{"compound": "diamond cubic Si", "system": "chlorine in an interstitial position (Cl_i), charge 0, spin 1/2, about C2 symmetry, nucleus: Si with 4 Si at 2.34 to 2.36 Å, 5.43 Å from the atom with the most spin, mean of 2 alike", "method": "HSE06", "remark": "the cell is far too small for this state; sensitive to the k-mesh; the isotropic part lacks core polarization", "principal ²⁹Si hyperfine value (smallest in size) [MHz]": -19.0, "principal ²⁹Si hyperfine value (middle in size) [MHz]": -19.3, "principal ²⁹Si hyperfine value (largest in size) [MHz]": -21.6}